PBEsol on rescaled r2SCAN geometries (VASP) run on SiC in P63mc, interstitial Na at the quadruple Shockley stacking fault (4,4) on (0001), 4H polytype, Zhdanov numbers counted towards the Si face, charge +1, relative to its lowest site in the bulk on the polar fault's lower-energy side (remark: not checked against measurements; uncertain by about 0.01 eV from the potential step across the fault) finished: E_seg (0.0 Å from the fault midplane, coordinated by 3 C + 3 Si) = 0.125 eV